DFT results

Compound	Case	Theory	Substitution energy [eV]
CuAu-ordered copper indium disulfide	bromine substituting for sulfur, on 1 of 16 sublattice sites	N12	1.17